Calculated properties

Calculations on wurtzite magnesium sulfide with r2SCAN+rVV10 yield a hole conductivity effective mass (directional harmonic mean) of 0.742 m₀.
With r²SCAN, we obtain for Pd2Lu2Li2SiGe [No. 160] (superlattice period 2 + 2) a hole conductivity effective mass (directional harmonic mean) of 0.211 m₀.
Calculations on 3R-silver gallium oxide with PBEsol (remark: doubtful) yield a hole conductivity effective mass (directional harmonic mean) of 0.648 m₀.
Calculations on AuCuBa4As2 [No. 129] (superlattice period 2 + 2) with PBEsol (remark: doubtful: the k-points may have missed a band edge, or a crossing of bands) yield a hole conductivity effective mass (directional harmonic mean) of 0.194 m₀.
Calculations on Cu2KRbC4 [No. 115] (superlattice period 1 + 1) with PBEsol (remark: doubtful) yield a hole conductivity effective mass (directional harmonic mean) of 1.106 m₀.
Calculations on BaSrAt4 [P-3m1] (1 + 1 superlattice) with r2SCAN+D3(BJ) yield a hole conductivity effective mass (directional harmonic mean) of 0.628 m₀.